Compound	Case	Theory	Remark	Result
gas-phase reaction SiH3(NMe2) + H2O → SiH3(OH) + HNMe2	-	PBE0-D3(BJ)	not checked against measurements; the barrier from the reactants' complex may be much higher	apparent enthalpy barrier of the single step at 298 K, relative to infinitely separated reactants 54.5 kJ mol⁻¹; Eyring activation entropy of one step at 298 K and 1 bar, with separated reactants as reference -159 J/(mol K)
single Ru adatom on a bilayer of Au adopting the in-plane lattice of Ru(0001)	-	RPBE	the same calculation in r2SCAN+rVV10 missed its lab check on metal adatoms; the adatom is metastable, as it's lower once it enters or rearranges the surface; the added element's arrangement is assumed	E_ad, free-atom reference (negative for exothermic adsorption) -3.171 eV
aqueous reaction HfF3-OSi(OH)3 + HCl (Hf–O cleavage, Hf silicate cluster model)	3 additional explicit water molecules, 1 M preassociated etchant, incoming ligand binds to the metal first	r²SCAN-D4/SMD//B3LYP-D4	this method missed its lab check; includes the metal's uptake of water; the metal may hold too few waters; forms with a further bridge, which can be much lower, were left out	ΔG_RC relative to isolated reactants (T = 25 °C) -59.7 kJ mol⁻¹; relative Gibbs energy of TS1 (Hf-Cl formation, 25 °C, separated reactants taken as zero) -30.8 kJ mol⁻¹; Gibbs free energy change from the separated reactants to the bond-intact intermediate bearing a new non-water ligand on the metal center at 25 °C -66.1 kJ mol⁻¹; ΔG_TS2 relative to the free reactants (Hf-O breaking, T = 25 °C) -45.7 kJ mol⁻¹; G_rel of the product complex (25 °C, reference: infinitely separated reactants) -67.2 kJ mol⁻¹
gas-phase reaction [La(NHMe)3]2 → 2 La(NHMe)3	-	ωB97M-V//PBE0-D3(BJ)	not checked against measurements	heat of dissociation at 298 K 198.6 kJ mol⁻¹; Gibbs free energy of reaction at 298 K and 1 bar 153 kJ mol⁻¹; Gibbs free energy of reaction at 500 K and 1 bar 117 kJ mol⁻¹; Gibbs free energy of reaction at 700 K and 1 bar 82 kJ mol⁻¹
a-La2O3/a-SiO2 interface with a nearby oxygen vacancy	1.8 Å into the amorphous La2O3 from interface 1, total charge +2, reaction: H in the O vacancy + H on a nearby anion → the vacancy + H2	HSE06	one path at one site in one model; an end point may not be fully relaxed; may include a change elsewhere in the stack; not checked against measurements	E_a (forward) 0.66 eV; energy of the transition state relative to the final state 0.10 eV; E_FS − E_IS 0.56 eV
bare cubic TaN(100), distorted	surface Ta atom (bonded to 5 N, and to O of the adsorbate; 0.6 Å below the adsorbate-free surface's top heavy atom) beside intact adsorbed iPrOH, coverage 0.65 per nm²	r²SCAN ΔSCF on r²SCAN+rVV10 geometries	its lab check passed, but had no case like this; the thin slab distorts; the surface is metastable, as it has a lower form; the slab is probably too thin, so it may be 0.4 eV off	Ta 4f7/2 CLS relative to the substrate component -0.08 eV; Ta 4f7/2 initial-state shift vs. the substrate line -0.21 eV; core-hole screening contribution to the Ta 4f7/2 BE shift relative to the substrate signal 0.13 eV
gas-phase dissociation SnMeBr2⁻ → SnBr2⁻ + CH3	-	ωB97M-V//ωB97X-D3(BJ)	not checked against measurements	ΔE of dissociation at 0 K 2.48 eV
Si on Mo's site in a stack of amorphous Al2O3 between Mo(110) electrodes	in the electrode's outer plane at interface 1, at a site bonded to 3 Al + 10 Mo, 8.9×10¹³ per cm²	r2SCAN	one site in one model	shortest interatomic distance from the Si atom to a bonded neighbor, Mo 2.64 angstrom; net Bader charge of the Si atom -0.83 e
gaseous VOCl2⁺	cation of: dichlorooxovanadium	ωB97M-V//ωB97X-D3(BJ)	-	ground-state 2S + 1 value 1
a free-standing (100) film of 5 cation layers cut from rock salt (Fm-3m) ZnO	bare	r²SCAN+rVV10	not checked against measurements	average surface M–O_5c bond length 2.13 angstrom; mean Bader charge q_B of μ_5-O at the surface -1.29 e
amorphous InGaZnO4	Zn atom (neighbours O at 1.94, 1.96 and 2.07 Å; H at 1.62 Å; nearest metal Ga at 2.85 Å; 1.62 Å from the defect) at interstitial H (charge -1; as H on metal; nearest metals Zn at 1.6 Å, Ga at 1.8 Å, Ga at 2.7 Å, In at 3.1 Å and Ga at 3.3 Å)	LAK on r²SCAN geometries	such values missed their lab check; a learned potential made the glass; usually not the lowest form at this charge	C_Q(⁶⁷Zn) 21.1 MHz; η (EFG) 0.15
near-interface V_O, monoclinic HfO2(001) on amorphous SiO2	4.8 Å into the amorphous SiO2 from interface 1, at a site bonded to 2 Si, Fermi level at the VBM of monoclinic HfO2, against O2 molecules	HISS	one site in one model; not checked against measurements	E^f (q = +2) 1.77 eV; E^f (q = +1) 4.21 eV; E^f (q = 0) 5.95 eV
bare W(110) surface	ordered monolayer of the amine C8H19N (R-NH2 → RNH2*, R = octyl), 3.54 molecules per square nanometre, with 1 in the computational cell	rev-vdW-DF2	this kind of calculation missed its lab check; such changes were mostly too negative	work function change upon coating -2.51 eV
amorphous 2:1:2 indium-gallium-zinc oxide	Zn atom (bonded to 4 O at 1.94 to 2.09 Å), no defects, quench #1	r²SCAN with semicore states	such values missed their lab check; a learned potential made the glass	C_Q(⁶⁷Zn) 24.4 MHz
the aqueous cleavage of the Si-N bond of Si(NH2)F2-NHSiH3 (a cluster model of silicon nitride) by HF with H3O⁺	3 further explicit waters, etchant at 1 mol/L, its parts already together, associative path	B3LYP-D4/C-PCM	this method missed its lab check; probably overstates the barrier, as another protonated group would leave first; ωB97M-V's Si-N barriers are far below those from measured etch rates	Gibbs energy change at 25 °C on going from the structure at the foot of the ωB97M-V barrier to the one at its top 52.9 kJ mol⁻¹
cassiterite (SnO2)	Mo incorporated on the Sn sublattice (MoSn)	HSE06	-	zero-phonon transition energy for electron capture by the q = +2 defect 1.70 eV; Franck-Condon shift d_FC for capture of an electron by a center of charge +2 0.82 eV; mean phonon energy ħω for electron capture at q = +2 81 meV; lower-bound estimate of the Huang–Rhys parameter S for electron trapping in charge state +2 10.1; classical electron capture barrier for charge state +2 0.24 eV; E_em (radiative e⁻ capture, initial charge +2) 0.88 eV